[PET-OMAD-S (machine-learned potential)] Ca4GeTe4Se (space group I4): formation energy = -1.38 eV atom⁻¹
[LDA] ordered Cd0.2Hg0.4Zn0.4Te (space group R3m) (remark: doubtful: it includes the strain energy of another functional's geometry): formation energy = -0.25 eV atom⁻¹
[PET-OMAD-S (machine-learned potential)] ordered Hf1.5Zr0.5Pd (space group P4mm): formation energy = -0.52 eV atom⁻¹
[PBEsol] cesium dihydrogen phosphate (space group Fdd2): formation energy = -1.96 eV atom⁻¹; vs lab value: CsH2PO4 (P21/m): formation enthalpy -374 kcal/mol (298 K)
[SevenNet-l3i5 (machine-learned potential)] Au5Ag4In2 (space group Pbam): formation energy = -0.10 eV atom⁻¹
[vdW-DF-C09] MoRuAl4 (space group Cmmm) (remark: doubtful: it includes the strain energy of another functional's geometry): formation energy = -0.30 eV atom⁻¹
[rev-vdW-DF2] Hf2TeS3Cl4 (space group Cm): formation energy = -1.47 eV atom⁻¹
[LDA] ordered BeMg0.5Zn0.5Ge2N4 (space group Pm) (remark: doubtful: it includes the strain energy of another functional's geometry): formation energy = -0.67 eV atom⁻¹
[PET-OMat-S (machine-learned potential)] V4SiSe8 (space group F-43m): formation energy = -0.67 eV atom⁻¹
[SG4] Ca2LaYGa4Si2Ge2 (space group C2/m) (remark: doubtful: it includes the strain energy of another functional's geometry): formation energy = -0.61 eV atom⁻¹
[r2SCAN+rVV10] Mn4GaAl5 (space group C2/m): formation energy = -0.24 eV atom⁻¹
[LDA] Ni8CuAu (space group C2/m) (remark: doubtful: it includes the strain energy of another functional's geometry): formation energy = 0.10 eV atom⁻¹
[PBEsol] Y3NpSb4 (space group Pm-3m): formation energy = -0.88 eV atom⁻¹
[r²SCAN] Co3Ni2Cu5 (space group P3m1): formation energy = 0.04 eV atom⁻¹
[r2SCAN+D3(BJ)] copper niobate (space group P-1) (remark: not the ground state; doubtful: it includes the strain energy of another functional's geometry): formation energy = -2.37 eV atom⁻¹
[PET-OMat-S (machine-learned potential)] CuBSTe (space group I212121): formation energy = -0.04 eV atom⁻¹